DFT results

orthorhombic Mg₂CdS₂Te (space group Cmc2₁) (under biaxial strain of +3% in the (001) plane) was studied in r2SCAN meta-GGA (remark: doubtful), where its hole eff. mass (directional harmonic avg.) equals 1.557 mₑ.